Calculations on C10H4N4S2 (P21/c) with r2SCAN+rVV10 yield a mean Bader effective charge QB of C of 0.21 e, a mean Bader effective charge QB of H of 0.09 e, a mean Bader effective charge QB of N of -1.35 e and a mean Bader effective charge QB of S of 1.48 e.
Calculations on Hf2PTe (P63/mmc) with DFT-r2SCAN yield a mean Bader effective charge QB of Hf of 1.60 e, a mean Bader effective charge QB of P of -2.02 e and a mean Bader effective charge QB of Te of -1.18 e.
With DFT-r2SCAN, we obtain for Ba4Bi3O10 (I4/mmm) a mean Bader effective charge QB of Ba of 1.59 e, a mean Bader effective charge QB of Bi of 2.21 e and a mean Bader effective charge QB of O of -1.30 e.
With DFT-r2SCAN, we obtain for Sr4Cu3Zn (Pmm2) a mean Bader effective charge QB of Sr of 1.21 e, a mean Bader effective charge QB of Cu of -1.23 e and a mean Bader effective charge QB of Zn of -1.14 e.
Calculations on Sr4RhAg3 (Pmm2) with DFT-r2SCAN yield a mean Bader effective charge QB of Sr of 1.28 e, a mean Bader effective charge QB of Rh of -1.61 e and a mean Bader effective charge QB of Ag of -1.17 e.
Calculations on Ti13Ge3 (Pmm2) with DFT-r2SCAN yield a mean Bader effective charge QB of Ti of 0.42 e and a mean Bader effective charge QB of Ge of -1.83 e.
Calculations on MgN2Cl2 (C2/m) with r2SCAN+rVV10 yield a mean Bader effective charge QB of Mg of 1.74 e, a mean Bader effective charge QB of N of 0.00 e and a mean Bader effective charge QB of Cl of -0.86 e.
With DFT-r2SCAN, we obtain for Mg6Au5Sn (Immm) a mean Bader effective charge QB of Mg of 1.61 e, a mean Bader effective charge QB of Au of -1.75 e and a mean Bader effective charge QB of Sn of -0.94 e.
With r2SCAN+U, we obtain for Li2AgNpCl8 (P-1) a mean Bader effective charge QB of Li of 0.91 e, a mean Bader effective charge QB of Ag of 0.86 e, a mean Bader effective charge QB of Np of 2.37 e and a mean Bader effective charge QB of Cl of -0.63 e.
With r2SCAN+rVV10, we obtain for Sr3Au2Zn2Sb4 (P-3m1) a mean Bader effective charge QB of Sr of 1.44 e, a mean Bader effective charge QB of Au of -0.91 e, a mean Bader effective charge QB of Zn of 0.36 e and a mean Bader effective charge QB of Sb of -0.81 e.
With DFT-r2SCAN, we obtain for TiMnFeGa (F-43m) a mean Bader effective charge QB of Ti of 1.09 e, a mean Bader effective charge QB of Mn of -0.09 e, a mean Bader effective charge QB of Fe of -0.51 e and a mean Bader effective charge QB of Ga of -0.49 e.
Calculations on Ni5Ga (Cmmm) with DFT-r2SCAN yield a mean Bader effective charge QB of Ni of -0.09 e and a mean Bader effective charge QB of Ga of 0.45 e.
Calculations on Sc3NiAl5 (P-62m) with DFT-r2SCAN yield a mean Bader effective charge QB of Sc of 1.45 e, a mean Bader effective charge QB of Ni of -2.79 e and a mean Bader effective charge QB of Al of -0.31 e.
With r2SCAN+rVV10, we obtain for BaZnOTe (P63mc) a mean Bader effective charge QB of Ba of 1.51 e, a mean Bader effective charge QB of Zn of 0.73 e, a mean Bader effective charge QB of O of -1.38 e and a mean Bader effective charge QB of Te of -0.86 e.
Calculations on Sc8PTe3S3 (R-3m) with DFT-r2SCAN yield a mean Bader effective charge QB of Sc of 1.49 e, a mean Bader effective charge QB of P of -2.06 e, a mean Bader effective charge QB of Te of -1.43 e and a mean Bader effective charge QB of S of -1.86 e.
With DFT-r2SCAN, we obtain for ScIr2O6 (P-31m) a mean Bader effective charge QB of Sc of 2.16 e, a mean Bader effective charge QB of Ir of 1.93 e and a mean Bader effective charge QB of O of -1.00 e.
With r2SCAN+rVV10, we obtain for KCdAuS2 (P2/c) a mean Bader effective charge QB of K of 0.83 e, a mean Bader effective charge QB of Cd of 0.92 e, a mean Bader effective charge QB of Au of -0.05 e and a mean Bader effective charge QB of S of -0.85 e.
Calculations on SbAsF8 (P21/m) with r2SCAN+rVV10 yield a mean Bader effective charge QB of Sb of 3.39 e, a mean Bader effective charge QB of As of 2.14 e and a mean Bader effective charge QB of F of -0.69 e.
Calculations on LiUBrF4 (C2/m) with r2SCAN+U yield a mean Bader effective charge QB of Li of 0.92 e, a mean Bader effective charge QB of U of 2.78 e, a mean Bader effective charge QB of Br of -0.62 e and a mean Bader effective charge QB of F of -0.77 e.
With DFT-r2SCAN, we obtain for titanite-type CaGe2O5 (C2/c) a mean Bader effective charge QB of Ca of 1.64 e, a mean Bader effective charge QB of Ge of 2.53 e and a mean Bader effective charge QB of O of -1.34 e.
Calculations on Ag7SnSe6 (R3) with DFT-r2SCAN yield a mean Bader effective charge QB of Ag of 0.33 e, a mean Bader effective charge QB of Sn of 1.31 e and a mean Bader effective charge QB of Se of -0.60 e.
Calculations on Hg2ZnO2(SeO4) (P-1) with DFT-r2SCAN yield a mean Bader effective charge QB of Hg of 1.04 e, a mean Bader effective charge QB of Zn of 1.45 e, a mean Bader effective charge QB of Se of 2.95 e and a mean Bader effective charge QB of O of -1.08 e.
With DFT-r2SCAN, we obtain for Na2Cr2AsS6 (C2/m) a mean Bader effective charge QB of Na of 0.86 e, a mean Bader effective charge QB of Cr of 1.42 e, a mean Bader effective charge QB of As of 1.05 e and a mean Bader effective charge QB of S of -0.94 e.
With DFT-r2SCAN, we obtain for Y4Rh2Zn (P4/mmm) a mean Bader effective charge QB of Y of 1.48 e, a mean Bader effective charge QB of Rh of -2.46 e and a mean Bader effective charge QB of Zn of -0.98 e.